Task: estimate the PBEsol result for the band of the In-O stretch of OH bonded to In (one mode per cell) at the reacting site after the step In-O-H* + HfCl4 → In-O-HfCl3* + HCl (earlier: InMe3 binds at O-H and loses Me as CH4, then H2O replaces the grafted group's Me with OH, releasing CH4 (twice)) on OH-terminated α-cristobalite SiO2(101) with 4.9 single Si-OH groups per nm² (A_cell = 1.6 nm²) (remark: another conformer than in r2SCAN+rVV10; the product may have lower forms).
Answer: bond length averaged over the stretching bonds 2.004 Å